Calculated properties

Formula & Symmetry & Case & Method & Remark & Result \\
\hline
Ni$_{4}$HfSi$_{2}$ & P4$_{2}$/mnm, tetragonal & $\mathrm{Hf_{Ni}}^{0}$ center, simulation box of 28 atoms & r2SCAN & - & near-Fermi-level density of states (DOS, window half-width ≈ 0.4 eV) 0.653 states/eV per atom \\
BiCa$_{8}$Sb$_{5}$ & I$\bar{4}$, tetragonal & $\mathrm{Sn_{Sb}}$ center (site 1 of 2), 1/10 substitution & optB86b-vdW & - & near-Fermi-level density of states (DOS, window half-width ≈ 0.4 eV) 0.547 states/eV per atom \\
1T-niobium disulfide & - & $\mathrm{C_{S}}$ center, x_C = 2.78% & GFN1-xTB (tight binding) & doubtful: it relaxed to a cell whose proportions differ from the given one's by over 8% & near-Fermi-level density of states (DOS, window half-width ≈ 0.4 eV) 0.851 states/eV per atom \\
HfTiZnGa & I-4m2 & - & r2SCAN+D3(BJ)+SOC & - & near-Fermi-level density of states (DOS, window half-width ≈ 0.4 eV) 0.702 states/eV per atom \\
Mo$_{2}$WTaN$_{4}$ & C2, monoclinic & $\mathrm{N_{i}}^{0}$ center, simulation box of 24 atoms & SOGGA & - & near-Fermi-level density of states (DOS, window half-width ≈ 0.4 eV) 0.399 states/eV per atom \\
Cu$_{5}$Pt & Cm, monoclinic & $\mathrm{Cu_{Pt}}^{0}$ center, simulation box of 36 atoms & r2SCAN+SOC & - & near-Fermi-level density of states (DOS, window half-width ≈ 0.4 eV) 0.354 states/eV per atom \\
NiPdGe & P4/nmm, tetragonal & $\mathrm{Ag_{Ge}}$ center, 1/8 substitution & HSE06 & - & near-Fermi-level density of states (DOS, window half-width ≈ 0.4 eV) 0.217 states/eV per atom \\
BaSr3Zn2 & P4mm & - & HSEsol & - & near-Fermi-level density of states (DOS, window half-width ≈ 0.4 eV) 0.761 states/eV per atom \\
hexagonal zirconium monoxide & - & $\mathrm{Sb_{Zr}}$ center (6-fold site), x_Sb = 5.56% & r2SCAN+SOC & - & near-Fermi-level density of states (DOS, window half-width ≈ 0.4 eV) 0.108 states/eV per atom \\
LaNiRuGe2 & I-4m2 & neutral La-on-Ru antisite, 25-atom cell & r2SCAN+rVV10 & - & near-Fermi-level density of states (DOS, window half-width ≈ 0.4 eV) 0.499 states/eV per atom \\
La2Ni3Zn5 & P-4m2 & neutral Ni vacancy (5-fold site), 30-atom cell & HISS & - & near-Fermi-level density of states (DOS, window half-width ≈ 0.4 eV) 0.420 states/eV per atom \\
ScPd2Ni & P4/mmm & neutral Pd-on-Ni antisite, 32-atom cell & HSE06 & doubtful: the cells may be in different spin or electronic states, so their differences needn't come from the stated change & near-Fermi-level density of states (DOS, window half-width ≈ 0.4 eV) 0.312 states/eV per atom; spin polarisation near the Fermi level -51.94 %; total spin magnetic moment of the cell 4 μ_B; highest spin moment of any atom 0.944 μ_B \\